{"compound": "an O dangling bond (backed by two Al) with added H near the interface of amorphous Al2O3 on monolayer MoS2", "system": "1.8 Å into the amorphous Al2O3 from interface 1", "method": "HSE06+D3(BJ)", "remark": "one site in one model; a lower structure may be missing; not checked against measurements", "binding energy (positive if bound) relative to interstitial H 6.5 Å into the amorphous Al2O3 (Fermi level at the VBM of monolayer MoS2) [eV]": 1.18, "binding energy (positive if bound) relative to interstitial H 6.5 Å into the amorphous Al2O3 (Fermi level at mid-gap of monolayer MoS2) [eV]": 1.23, "binding energy (positive if bound) relative to interstitial H 6.5 Å into the amorphous Al2O3 (Fermi level at the CBM of monolayer MoS2) [eV]": 1.23}